Simulation summary

Compound, Space group, System, Functional, ⁷⁵As nuclear quadrupole coupling constant [MHz], ∫(ρ↑ − ρ↓) dV over the atom's Voronoi cell [electrons]
zinc-blende GaAs, F-43m, "Ga on As's site next to N on As's site, charge -1, spin 1/2, about C1 symmetry, nucleus: As with 4 Ga at 2.46 to 2.51 Å, 3.88 Å from the atom with the most spin", DD-PBE0 on HSE06 geometries, 27.9, 0.058